DFT results

reaction CoCp2(g) + 5 HCHO(g) → Co(s) + 5 C2H2(g) + 5 CO(g) + 5 H2(g) / ωB97M-V with measured sublimation enthalpies (remark: this method missed its lab check) / reaction enthalpy at 298 K 8.86 eV